Computed values

Formula  System  Functional  Remark  Segregation energy from the film's middle (negative if favorable) [eV per La]
freestanding (001)-oriented antipolar Pbca Hf₀.₅Zr₀.₅O₂ thin film with a thickness of 6 cation layers  Miller indices w.r.t. a = 10.0, b = 5.2, c = 5.1 Å, alternating Hf/Zr planes, clean, 1 V_O and 2 La_Hf per 53 Å², subsurface dopants (cation layer 2)  r2SCAN+rVV10  this method missed its lab check; the doped film is only metastable with the dopants in the middle  -0.679